Computed values

formula	symmetry	case	theory	result
IrCa4	I41/amd, no. 141	-	r2SCAN	density of states N(E) averaged over approximately EF ± 0.4 eV 0.562 states/eV per atom
PtCo2Fe9	P4/mmm, no. 123	neutral missing Co atom (VCo), supercell of 24 atoms	HSEsol	density of states N(E) averaged over approximately EF ± 0.4 eV 0.351 states/eV per atom; spin polarization P close to the Fermi level -41.95 %; total spin moment ms of the cell 59.56 μB; largest single-site spin moment (m_max) 3.246 μB
LaCa4Se5	I4/mmm, no. 139	neutral missing Se atom (VSe) (next to 6 Ca), supercell of 30 atoms	HSE06	density of states N(E) averaged over approximately EF ± 0.4 eV 0.162 states/eV per atom
NiPd9V2	P4/mmm, no. 123	substitutional Ag impurity at the Pd site (Ag_Pd) (site 2 of 4), sublattice concentration 1/36	r2SCAN	density of states N(E) averaged over approximately EF ± 0.4 eV 0.945 states/eV per atom; spin polarization P close to the Fermi level 21.40 %; total spin moment ms of the cell 17.2 μB; largest single-site spin moment (m_max) 1.594 μB